Simulation summary

ordered Al0.5In0.5P0.75As0.25 [P3m1] was studied in DFT (PBEsol) (remark: without LO-TO splitting), where its highest-frequency Γ mode without LO–TO splitting equals 428 1/cm.
H6LiLuRu [F-43m] was studied in PET-OMAD-S (machine-learned potential) (remark: without LO-TO splitting), where its highest-frequency Γ mode without LO–TO splitting equals 1904 1/cm.
H3SBr [R3m] (+1.5% uniaxial strain along [1-100]) was studied in r2SCAN+D3(BJ) (remark: doubtful: it relaxed to a cell whose proportions differ from the given one's by over 8%; without LO-TO splitting), where its highest-frequency Γ mode without LO–TO splitting equals 2160 1/cm.
ordered Hg0.25Zn0.75Se0.5Te0.5 [R3m] (+2% uniaxial strain along [1-100], other dimensions held) was studied in MACE-MPA-0 (machine-learned potential) (remark: without LO-TO splitting), where its highest-frequency Γ mode without LO–TO splitting equals 200 1/cm.
Within HISS, Ba2GaPt3 [Pmm2] (remark: without LO-TO splitting) is found to have a highest-frequency Γ mode without LO–TO splitting of 223 1/cm.
PtIr2Cu3 [P-6m2] (+2.25% biaxial strain in the (0001) plane) was studied in DFT (r2SCAN) (remark: without LO-TO splitting), where its highest-frequency Γ mode without LO–TO splitting equals 238 1/cm.
AuPtRuV [Pmmm] (-1.5% biaxial strain in the (100) plane) was studied in DFT (PBEsol) (remark: without LO-TO splitting), where its highest-frequency Γ mode without LO–TO splitting equals 232 1/cm.
Within hybrid DFT (HSE06), LaTi3 [P-6m2] (remark: without LO-TO splitting) is found to have a highest-frequency Γ mode without LO–TO splitting of 256 1/cm.
Within rVV10, Ag2Cl6Zr [R-3] (remark: without LO-TO splitting) is found to have a highest-frequency Γ mode without LO–TO splitting of 312 1/cm.
Al4Ir5Nb [P4/mmm] was studied in PET-OMAD-S (machine-learned potential) (remark: without LO-TO splitting), where its highest-frequency Γ mode without LO–TO splitting equals 419 1/cm.
Within PET-OMAD-S (machine-learned potential), Cu2CdGeS2Se2 [Fmm2] (-3.6% biaxial strain in the (001) plane) (remark: without LO-TO splitting) is found to have a highest-frequency Γ mode without LO–TO splitting of 343 1/cm.
Within DFT (PBEsol), PtRu [P4/mmm] (+3.6% shear strain between [100] and [001]) (remark: without LO-TO splitting) is found to have a highest-frequency Γ mode without LO–TO splitting of 221 1/cm.
Within DFT (r2SCAN), Cs3CuRb2Sb2 [R-3m] (remark: without LO-TO splitting) is found to have a highest-frequency Γ mode without LO–TO splitting of 231 1/cm.
Within DFT (PBEsol), CoGe2IrLu [I-4m2] (remark: without LO-TO splitting) is found to have a highest-frequency Γ mode without LO–TO splitting of 307 1/cm.
SiTe [Cmc2_1] (-3% biaxial strain in the (010) plane, other dimensions held) was studied in r2SCAN+D3(BJ) (remark: without LO-TO splitting), where its highest-frequency Γ mode without LO–TO splitting equals 538 1/cm.
Within optPBE-vdW, MgPd2Pt [P4/mmm] (+2% biaxial strain in the (001) plane, other dimensions held) (remark: without LO-TO splitting) is found to have a highest-frequency Γ mode without LO–TO splitting of 230 1/cm.